DFT results

* methylated amorphous SiO2 (a model of SiOCH), with 2.8 Si-CH3 and 1.4 OH per nm², Mo(CO)6 adsorbed, 1.45 nm² cell, gas at 10 Pa: transition-state theory on HSE06-D3(BJ)//r2SCAN+rVV10 (remark: not checked against measurements; one patch of a glass that a learned potential made; the slab may have a lower form) log10 θ_eq of the intact molecule at 250 °C, neglecting reactions -7.0
* amorphous Si3N4 with 4.3 NH2 and 4.3 NH per nm², tetrakis(dimethylamido)titanium adsorbed, 1.16 nm² cell, gas at 10 Pa: transition-state theory on r2SCAN+rVV10 (remark: not checked against measurements; one patch of a glass that a learned potential made; the slab has a lower form) log10 θ_eq of the intact molecule at 250 °C, neglecting reactions -6.3